Simulation summary

In₉Rh₄Y₁₁ in Cmmm by r2SCAN → average volume per atom 24 Å^3/atom